Simulation summary

Compound  Space group  Case  Functional  Remark  γ_surf [J/m²]
SbO(PO4)  C2/c  (100) surface  DFT (r2SCAN)  -  1.2
Ca3Hf5C5O3  P4/nmm  (001) surface  DFT (r2SCAN)  -  0.6
RhZr2Te6  P-3m1  (0001) surface  DFT (r2SCAN)  -  0.1
Sc5Zr5N4  P-3m1  (10-16) surface  DFT (r2SCAN)  -  1.5
yttrium disilicate  P4_12_12  (102) surface  DFT (r2SCAN)  -  1.4
Th8Zn5Ga3Si10  P3m1  (0001) surface  DFT (r2SCAN)  -  0.5
Bi4Cu8O4S7  I-4m2  (001) surface  r2SCAN+rVV10  -  0.7
Sr2Al2S5  P41212  (001) surface  DFT (r2SCAN)  perhaps lowered by a distortion  0.5